Calculations on a Ga atom (bonded to 4 O at 1.81 to 1.93 Å) in a-InGaZnO4 at a low density of 5.53 g/cm³ (no defects, quench #7) with r2SCAN with semicore states (remark: such values missed their lab check; a learned potential made the glass) yield a quadrupole coupling C_Q of ⁷¹Ga of 20.9 MHz.